First-principles data

Zr2S3Te in #156, -1% biaxial strain in the (0001) plane
functional: LDA
D(E) averaged from about 0.2 eV below to about 0.2 eV above E_F: 0.250 states/eV per atom